Calculated properties

* Sb adatom on free-standing single-layer hexagonal BN with a four-atom vacancy (one N plus its three nearest neighbours) whose 6 rim atoms are singly H-terminated: r2SCAN+rVV10 (remark: not checked against measurements; assumes that the spin changes freely) trans-sheet penetration energy barrier measured from the as-landed position 2.53 eV
* single Ir atom on freestanding pristine monolayer 1T-PtS2: r2SCAN+rVV10 (remark: not checked against measurements; a trap on the path costs more to leave) trans-sheet penetration energy barrier measured from the as-landed position 2.09 eV
* single Rh atom on defective monolayer h-BN (free-standing, single N vacancy): RPBE on r2SCAN+rVV10 geometries (remark: not checked against measurements; leaving the opening costs more) ΔE‡ for downward passage through the sheet, relative to the landing site on the upper face 4.24 eV, out-of-plane diffusion barrier across the sheet from the bottom side, from the landing site 4.25 eV
* one Au atom on free-standing monolayer 1H-MoSe2 with O in place of one Se of the upper face: r2SCAN+rVV10 (remark: not checked against measurements) ΔE‡ for downward passage through the sheet, relative to the landing site on the upper face 3.47 eV, out-of-plane diffusion barrier across the sheet from the bottom side, from the landing site 3.46 eV
* one Ir atom on free-standing monolayer 1H-WS2 with one S vacancy in the upper face: rev-vdW-DF2 on r2SCAN+rVV10 geometries (remark: not checked against measurements; from below, a trap on the path costs more to leave) ΔE‡ for downward passage through the sheet, relative to the landing site on the upper face 4.79 eV, out-of-plane diffusion barrier across the sheet from the bottom side, from the landing site 2.28 eV
* one Ti adatom on free-standing monolayer 1H-MoS2 with three vacant S columns around one ring: r2SCAN+rVV10 (remark: not checked against measurements; assumes that the spin changes freely; leaving the opening costs more) trans-sheet penetration energy barrier measured from the as-landed position 1.83 eV
* one platinum atom on a free-standing, defect-free hexagonal BN monolayer: RPBE on r2SCAN+rVV10 geometries (remark: not checked against measurements) trans-sheet penetration energy barrier measured from the as-landed position 5.25 eV
* one Pt atom on free-standing pristine monolayer 1H-MoS2: RPBE on r2SCAN+rVV10 geometries (remark: not checked against measurements) trans-sheet penetration energy barrier measured from the as-landed position 5.10 eV
* Sr (single atom) / pristine free-standing graphene: RPBE on r2SCAN+rVV10 geometries (remark: not checked against measurements; assumes that the spin changes freely) trans-sheet penetration energy barrier measured from the as-landed position 12.07 eV
* Au adatom on free-standing DV-graphene: HSE06+rVV10 on r2SCAN+rVV10 geometries (remark: not checked against measurements; leaving the opening costs more) trans-sheet penetration energy barrier measured from the as-landed position 0.00 eV
* one Mo atom on free-standing monolayer 1H-MoSe2 with a vacancy of one Mo and all its six Se neighbours: r2SCAN+rVV10 (remark: not checked against measurements; the empty opening is metastable; leaving the opening costs more) trans-sheet penetration energy barrier measured from the as-landed position 0.73 eV, through-plane migration barrier across the sheet from the deepest site 1.00 eV
* one Al atom on free-standing pristine monolayer 1H-WSe2, at 6% biaxial tension: HSE06+rVV10 on r2SCAN+rVV10 geometries (remark: not checked against measurements; a trap on the path costs more to leave) trans-sheet penetration energy barrier measured from the as-landed position 1.35 eV
* isolated Pd atom on defective free-standing ML 1T-TiS2 (one V_S, upper S sublayer): HSE06+rVV10 on r2SCAN+rVV10 geometries (remark: not checked against measurements; assumes that the spin changes freely) ΔE‡ for downward passage through the sheet, relative to the landing site on the upper face 0.92 eV, out-of-plane diffusion barrier across the sheet from the bottom side, from the landing site 0.81 eV
* one Y atom on free-standing monolayer h-BN with a four-atom hole (one N and its three neighbours) whose 6 rim atoms each carry one H: HSE06+rVV10 on r2SCAN+rVV10 geometries (remark: not checked against measurements) trans-sheet penetration energy barrier measured from the as-landed position 0.89 eV, through-plane migration barrier across the sheet from the deepest site 0.97 eV
* one Au atom on free-standing monolayer 1H-NbS2 with one S vacancy in the upper face: r2SCAN+rVV10 on rev-vdW-DF2 geometries (remark: not checked against measurements; noisy, as this method makes the sheet falsely magnetic) ΔE‡ for downward passage through the sheet, relative to the landing site on the upper face 3.45 eV, out-of-plane diffusion barrier across the sheet from the bottom side, from the landing site 3.43 eV
* isolated Ga atom on defective free-standing ML 1T-TiS2 (one V_S, upper S sublayer): RPBE on r2SCAN+rVV10 geometries (remark: not checked against measurements) ΔE‡ for downward passage through the sheet, relative to the landing site on the upper face 2.38 eV, out-of-plane diffusion barrier across the sheet from the bottom side, from the landing site 2.37 eV
* single Sc atom on freestanding pristine monolayer 1T-PtS2: HSE06+rVV10 on r2SCAN+rVV10 geometries (remark: not checked against measurements; a trap on the path costs more to leave) trans-sheet penetration energy barrier measured from the as-landed position 0.90 eV
* one Mo atom on free-standing monolayer 1T-PtSe2 with one Pt vacancy: RPBE on r2SCAN+rVV10 geometries (remark: not checked against measurements; a trap on the path costs more to leave; leaving the opening costs more) ΔE‡ for downward passage through the sheet, relative to the landing site on the upper face 0.19 eV, out-of-plane diffusion barrier across the sheet from the bottom side, from the landing site 2.93 eV
* single Ni atom adsorbed on unsupported monolayer h-BN with an O-substituted B vacancy (3 rim sites occupied by O): rev-vdW-DF2 on r2SCAN+rVV10 geometries (remark: not checked against measurements; an electronic state is unsure; assumes that the spin changes freely) trans-sheet penetration energy barrier measured from the as-landed position 0.72 eV
* Na adatom on suspended single-layer 1H-MoS2 with a single Nb_Mo substitution: r2SCAN+rVV10 (remark: not checked against measurements) trans-sheet penetration energy barrier measured from the as-landed position 9.28 eV
* isolated Bi atom on substrate-free single-layer h-BN with a 21.8° misorientation tilt boundary of pentagons and heptagons having homonuclear N-N bonds: r2SCAN+rVV10 (remark: not checked against measurements; assumes that the spin changes freely) ΔE‡ for downward passage through the sheet, relative to the landing site on the upper face 5.32 eV, out-of-plane diffusion barrier across the sheet from the bottom side, from the landing site 5.46 eV
* one Ag atom on free-standing monolayer 1H-MoS2 with one S vacancy in the upper face, at 6% biaxial tension: rev-vdW-DF2 on r2SCAN+rVV10 geometries (remark: not checked against measurements; from below, a trap on the path costs more to leave) ΔE‡ for downward passage through the sheet, relative to the landing site on the upper face 2.86 eV, out-of-plane diffusion barrier across the sheet from the bottom side, from the landing site 1.34 eV
* one Ti atom on free-standing graphene with a divacancy: RPBE on r2SCAN+rVV10 geometries (remark: not checked against measurements; leaving the opening costs more) trans-sheet penetration energy barrier measured from the as-landed position 1.25 eV
* one Y atom on free-standing pristine monolayer 1T-HfSe2: r2SCAN+rVV10 (remark: not checked against measurements; may not be converged; assumes that the spin changes freely) trans-sheet penetration energy barrier measured from the as-landed position 2.87 eV